Simulation summary

compound & space group & system & theory & remark & highest stable charge state [e] & lowest stable charge state [e] \\
\hline
2H-MoS2 & P63/mmc & interstitial K & HSE & a lower state may be missing; this method missed its lab check & 1 & 0.00 \\